Computed values

hydrolytic cleavage of the gallium–nitrogen bond of the GaN model compound GaF$_{2}$(H$_{2}$O)-NHGa(OH)$_{2}$(H$_{2}$O) by H$_{3}$O⁺ in aqueous acid, 3 additional explicit water molecules, 1 M etchant, hydrolysis | PBE0-D3(BJ)/SMD//B3LYP-D4 (remark: this method missed its lab check; the change with temperature is unreliable; the metal has fewer neighbors than in many solids, so may react far more easily than its film; the metal may hold too few waters; ωB97M-V's barriers on metals are below measured ones; forms with a further bridge, which can be much lower, were left out) | per-bond log10 TST rate (rate in s⁻¹) for 1 M etchant at T = 80 °C 2.5 | per-bond log10 TST rate (rate in s⁻¹) for 1 M etchant at T = 160 °C 2.3